Computed values

PET-OMat-S (machine-learned potential) predicts that the (001) surface of NiTi (P21/m) (18.6 Å film) has a γ<sub>surf</sub> of 1.63 J/m². HISS+SOC predicts that the (11-20) surface of TiTaZnC (R3m) (6.1 Å film) (remark: doubtful: it includes the strain energy of another functional's geometry) has a γ<sub>surf</sub> of 2.55 J/m². optPBE-vdW predicts that a (010) slab of monoclinic As6 Ca3 Hf1 Sc2 (C2/m) (t<sub>film</sub> = 17.7 Å) (remark: doubtful: it includes the strain energy of another functional's geometry) has a γ<sub>surf</sub> of 0.90 J/m². DFT-HSE06 predicts that a (110) slab of tetragonal Ni5 Ti3 (P4/mmm) (t<sub>film</sub> = 6.5 Å) (remark: doubtful: it includes the strain energy of another functional's geometry) has a γ<sub>surf</sub> of 1.98 J/m². DFT-PBEsol gives a (100) slab of tetragonal Fe1 Ni5 Pd2 (I4/mmm) (t<sub>film</sub> = 9.1 Å) a γ<sub>surf</sub> of 2.32 J/m². HISS predicts that a (10-10) slab of hexagonal Cu3 Ga2 Y1 (P6<sub>3</sub>/mmc) (t<sub>film</sub> = 3.5 Å) (remark: doubtful: it includes the strain energy of another functional's geometry) has a γ<sub>surf</sub> of 1.35 J/m². optB88-vdW predicts that a (110) slab of tetragonal ordered Hf<sub>0.2</sub>Ti<sub>0.8</sub>C (I4/mmm) (t<sub>film</sub> = 4.4 Å) (remark: doubtful: it includes the strain energy of another functional's geometry) has a γ<sub>surf</sub> of 2.01 J/m². DFT-r2SCAN gives the (010) surface of Ca2CdSb2 (Pnma) (9.2 Å film) a γ<sub>surf</sub> of 0.81 J/m². rev-vdW-DF2 predicts that a (0001) slab of rhombohedral Rh (R-3m) (t<sub>film</sub> = 13.1 Å) (remark: doubtful: it includes the strain energy of another functional's geometry) has a γ<sub>surf</sub> of 2.37 J/m². DFT (LDA) gives a (11-20) slab of trigonal Ag4 Au1 In1 (P3m1) (t<sub>film</sub> = 7.4 Å) (remark: doubtful: it includes the strain energy of another functional's geometry) a γ<sub>surf</sub> of 1.21 J/m². DFT-HSE06 predicts that a (100) slab of tetragonal Au1 Cl6 Cs2 Cu1 (I4/mmm) (t<sub>film</sub> = 10.7 Å) has a γ<sub>surf</sub> of 0.09 J/m². PET-OMAD-S (machine-learned potential) predicts that the (100) surface of Y2GaSi2 (Immm) (8.0 Å film) has a γ<sub>surf</sub> of 1.28 J/m². DFT-PBEsol predicts that the (100) surface of Cs2Sb (Pnma) (16.0 Å film) has a γ<sub>surf</sub> of 0.18 J/m². r2SCAN+D3(BJ)-ATM+SOC gives a (11-20) slab of trigonal Ba1 P2 Pt2 Y1 (P-3m1) (t<sub>film</sub> = 4.1 Å) a γ<sub>surf</sub> of 1.24 J/m². HISS predicts that a (001) slab of orthorhombic In1 Ni8 Sn2 (Immm) (t<sub>film</sub> = 5.5 Å) (remark: doubtful: it includes the strain energy of another functional's geometry) has a γ<sub>surf</sub> of 1.88 J/m². DFT-r2SCAN predicts that a (11-20) slab of rhombohedral Co1 In2 Ni1 Sb2 (R3m) (t<sub>film</sub> = 8.7 Å) has a γ<sub>surf</sub> of 0.82 J/m². rMS-RPBEl gives a (101) slab of tetragonal Pd1 Rh2 Ti3 (P4/mmm) (t<sub>film</sub> = 11.2 Å) (remark: doubtful: it includes the strain energy of another functional's geometry) a γ<sub>surf</sub> of 2.10 J/m². DFT-HSE06 predicts that a (111) slab of cubic O1 Sn2 Ti6 (Fm-3m) (t<sub>film</sub> = 14.3 Å) (remark: doubtful: it includes the strain energy of another functional's geometry) has a γ<sub>surf</sub> of 1.64 J/m². PET-OMAD-S (machine-learned potential) predicts that a (11-20) slab of rhombohedral Au1 Cl1 Cs1 Rb1 (R3m) (t<sub>film</sub> = 7.2 Å) has a γ<sub>surf</sub> of 0.18 J/m². DFT-HSE06 predicts that the (100) surface of V7Pt (I4/mmm) (4.2 Å film) (remark: doubtful: it includes the strain energy of another functional's geometry) has a γ<sub>surf</sub> of 2.88 J/m². SCAN predicts that a (100) slab of monoclinic Sn2 Te5 (C2/m) (t<sub>film</sub> = 17.5 Å) (remark: doubtful: it includes the strain energy of another functional's geometry) has a γ<sub>surf</sub> of 0.10 J/m². DFT-PBEsol predicts that a (10-10) slab of hexagonal Ga3 Rh1 Si2 Y3 (P-62m) (t<sub>film</sub> = 17.7 Å) has a γ<sub>surf</sub> of 1.37 J/m². r2SCAN+D3(BJ)-ATM+SOC gives a (101) slab of tetragonal P1 Sn1 Sr4 (P4/mmm) (t<sub>film</sub> = 8.7 Å) (remark: doubtful: it includes the strain energy of another functional's geometry) a γ<sub>surf</sub> of 0.52 J/m². r2SCAN+D4 gives the (10-10) surface of wurtzite CdSe (P63mc) (11.2 Å film) (remark: doubtful: it includes the strain energy of another functional's geometry) a γ<sub>surf</sub> of 0.40 J/m². DFT-r2SCAN gives a (101) slab of tetragonal Ru2 Ti3 (P4/mmm) (t<sub>film</sub> = 11.9 Å) a γ<sub>surf</sub> of 2.83 J/m². DFT-HSE06 gives the (10-11) surface of Ta5Ni8 (R-3m) (12.2 Å film) (remark: doubtful: it includes the strain energy of another functional's geometry) a γ<sub>surf</sub> of 2.61 J/m². WC gives a (010) slab of monoclinic Bi1 Os1 Se1 (P2<sub>1</sub>/c) (t<sub>film</sub> = 12.8 Å) (remark: doubtful: it includes the strain energy of another functional's geometry) a γ<sub>surf</sub> of 1.08 J/m². DFT-PBEsol gives a (101) slab of tetragonal Ga1 Ge2 V5 (I4/mcm) (t<sub>film</sub> = 10.6 Å) a γ<sub>surf</sub> of 2.26 J/m². rev-vdW-DF2 gives a (010) slab of orthorhombic Al2 Hf1 Ir1 (Cmcm) (t<sub>film</sub> = 14.3 Å) (remark: doubtful: it includes the strain energy of another functional's geometry) a γ<sub>surf</sub> of 2.12 J/m². DFT-r2SCAN predicts that a (10-10) slab of hexagonal Ir1 La3 Ni2 Sn3 (P-62m) (t<sub>film</sub> = 12.8 Å) has a γ<sub>surf</sub> of 1.12 J/m². PET-OMAD-S+D3(BJ) (machine-learned potential) gives a (110) slab of monoclinic Cd2 Rb2 S1 Se2 (C2/m) (t<sub>film</sub> = 12.2 Å) a γ<sub>surf</sub> of 0.51 J/m². AM05 gives a (001) slab of tetragonal Ge1 Nb1 Sc1 (P4/nmm) (t<sub>film</sub> = 14.8 Å) a γ<sub>surf</sub> of 1.21 J/m².